Simulation summary

compound & space group & system & theory & remark & result \\
\hline
TlIn7P8 & #156 & (10-10) facet & the study of adsorption in HSE06 (starting from r2SCAN+rVV10's structures) & on one of two sides that nearly tie & energy of sulfur adsorption with the Heyd–Scuseria–Ernzerhof (HSE06) functional 0.20 eV; ΔΔE_ads(O − S) from HSE06 hybrid DFT 0.83 eV \\
Cu3As & #139 & (1 1 2) facet & the study of adsorption in HSE06 (starting from r2SCAN's structures) & - & energy of sulfur adsorption with the Heyd–Scuseria–Ernzerhof (HSE06) functional -0.75 eV \\
PtIn & P6/mmm & (0001) surface, slab: large & the study of adsorption in HSE06 (starting from r2SCAN's structures) & on one of two sides that nearly tie & energy of sulfur adsorption with the Heyd–Scuseria–Ernzerhof (HSE06) functional -0.78 eV; ΔΔE_ads(H − S) from HSE06 hybrid DFT 0.14 eV \\
Ni9Pd4SiTe25 & P3 & (0001) surface & the study of adsorption in HSE06 (starting from r2SCAN's structures) & - & energy of sulfur adsorption with the Heyd–Scuseria–Ernzerhof (HSE06) functional -0.49 eV \\